Simulation summary

TiZrGe2Si2 (C2, #5); MACE-MPA-0 (machine-learned potential); volume per atom 16.1 Å^3/atom
SnGe2Si3N8 (Pm, #6), Al_Ge (site 1 of 2), 1/4 substitution; PBE (remark: doubtful: it includes the strain energy of another functional's geometry); substitutional energy -1.62 eV
W3TeS5 (Cm, #8); rev-vdW-DF2; m_h* (harmonic average over directions) 0.829 m_e; enthalpy of mixing ΔH_mix from the R3m end members WS2 and WTe2 14.00 meV atom⁻¹
LiBeAs, (100) film, about 9 Å thick (on the ordered crystal's own axes), with Ag for the outermost Li; PBE; E_vac − E_VBM 4.47 eV
Mg2Cs2Cl3I3 (Pm, #6); r2SCAN; computed bandgap 4.55 eV
PtTe (P6_3/mmc, #194); r2SCAN; computed bandgap 0.00 eV; vs experiment: PtTe (orthorhombic): band gap 0 eV (a metal, no gap)
tetragonal PdO, neutral Pd_i, supercell size: 32 atoms, chemical potential limit: Pd-rich; MACE-MPA-0 (machine-learned potential); energy of formation 2.06 eV
AlZnMn2 (P4/mmm, #123); PBEsol; lattice parameter a 2.704 Å; cell parameter along the c axis 6.972 Å; mass density 6.585 g cm⁻³; average nearest-neighbour interatomic distance 2.586 Å; separation of the closest pair of atoms 2.585 Å
GaInSSe (Cm, #8), free-standing 2D crystal, 2 layers thick; PBE+D3(BJ) (remark: doubtful); E_vac − E_VBM 5.57 eV
Re3Ir (I4/mmm), (100) surface, 5.8 Å film; r2SCAN+rVV10; density of electronic states g(E) within roughly 0.2 eV on either side of the Fermi level 1.236 states/eV per atom
L12-ordered Pd3Co, neutral V_Co, 32 atoms per supercell; PBE; density of electronic states g(E) within roughly 0.4 eV on either side of the Fermi level 1.409 states/eV per atom; spin polarization around the Fermi energy -56.81 %; net spin magnetic moment per cell 22.87 μ_B; maximum site-projected spin moment 2.120 μ_B
ZrHfBa2O6 (P4/mmm, #123); MACE-MPA-0 (machine-learned potential); heat of formation -3.45 eV per atom